{"formula": "H-decorated V_C near the SiO2/polar-face 4H-SiC interface", "case": "4H-SiC(0001) Si-face/SiO2, interface no. 1, 3.8 Å on the semiconductor side", "xc": "r2SCAN", "remark": "one site in one model; this method missed its lab check", "silicon-hydrogen bond length, charge state +1 [Å]": 1.454, "harmonic ν(Si-H) at charge state +1 [cm-1]": 2321, "Si-H stretching-mode wavenumber including anharmonicity, charge state +1 [cm-1]": 2230, "harmonic ω(Si-D) at charge state +1 [cm-1]": 1670, "anharmonic stretch wavenumber of the Si-D bond, charge +1 [cm-1]": 1623}